First-principles data

NbSbS3 [Pnma], (103) surface; r2SCAN+rVV10; work function φ: 4.3 eV
VW4Si3 [I4/mcm], (112) surface; r2SCAN meta-GGA; surface energy: 2.6 J/m²
CoMoSe4 [Cm]; r2SCAN+rVV10; cell volume per atom: 20 A^3/atom
K3ZrSeBrF4 [I4mm]; r2SCAN meta-GGA; cell volume per atom: 25 A^3/atom
LiBe4H5(BH4)4 [P-4], (201) surface; r2SCAN meta-GGA (remark: perhaps lowered by a distortion); surface energy: 0.1 J/m²
Ta4N [R-3m]; r2SCAN meta-GGA; magnetization M: 0.0 μB/atom
ZrTe(107) surface [I4_1md]; r2SCAN meta-GGA; surface energy: 1.2 J/m²
CoFe3V2O10 [C2]; r2SCAN+U; largest atomic magnetic moment: 3.96 μ_B; net magnetization: 0.00 T; energy of the lowest non-ferromagnetic order relative to the ferromagnetic state: -75 meV per magnetic atom